First-principles data

WC predicts that LaInTe [#129] (remark: doubtful: it includes the strain energy of another functional's geometry) has a formation energy of -0.99 eV/atom.